Computed values

α-quartz SiO2 in P3221 by diffusion Monte Carlo on cohesion (with LDA's fixed nodes) → cohesive energy by diffusion Monte Carlo 6.50 eV per atom; vs expt.: cohesive energy 1859 kJ/mol (α-quartz, 298 K, enthalpy of atomisation from thermochemical data)